DFT results

CuAu-ordered copper aluminum selenide, Ni incorporated on the Cu sublattice (Ni_{Cu}), substitution level 1/8
functional: PBEsol+SOC
total spin moment m_s of the cell: 0.943 μ_B
maximum atom-resolved spin moment: 0.476 μ_B
maximum on-site orbital magnetic moment (absolute value): 0.074 μ_B

1:2 ordered perovskite barium magnesium tantalum oxide, Mo incorporated on the Ta sublattice (Mo_{Ta}), substitution level 1/6
functional: MVS
total spin moment m_s of the cell: 1.014 μ_B

monoclinic In2B3N5 (space group No. 8), neutral N vacancy (V_{N}) (site 5 of 5), 30-atom simulation cell
functional: r²SCAN
total spin moment m_s of the cell: 1 μ_B
maximum atom-resolved spin moment: 0.318 μ_B

cubic NaAg3TiTe4 (space group No. 215), Mn incorporated on the Ag sublattice (Mn_{Ag}), substitution level 1/12
functional: r2SCAN+rVV10
total spin moment m_s of the cell: 4 μ_B
maximum atom-resolved spin moment: 4.264 μ_B

B3 magnesium telluride, Au incorporated on the Mg sublattice (Au_{Mg}), substitution level 1/27
functional: mBEEF
total spin moment m_s of the cell: 0.999 μ_B
maximum atom-resolved spin moment: 0.185 μ_B

AgBC4N4 (space group P-43m), Pt substituting for B, 1 in 4
functional: GGA-PBEsol
total spin moment m_s of the cell: 1 μ_B
maximum atom-resolved spin moment: 0.126 μ_B

tetragonal Nb2VPd9 (space group No. 123), W incorporated on the Nb sublattice (W_{Nb}), substitution level 1/4
functional: r²SCAN
total spin moment m_s of the cell: 7.434 μ_B
maximum atom-resolved spin moment: 2.349 μ_B

trigonal BaSrS2O8 (space group No. 164), N incorporated on the O sublattice (N_{O}) (1-fold site), substitution level 1/24
functional: r2SCAN+D4
total spin moment m_s of the cell: 1 μ_B
maximum atom-resolved spin moment: 0.511 μ_B